Simulation summary

Ba3Pt4Sn4 (space group I-42m), calcium atom occupying a barium lattice site, 1 out of 9 by DFT (r2SCAN) => density of states within about 0.4 eV of the Fermi level 0.569 states/eV per atom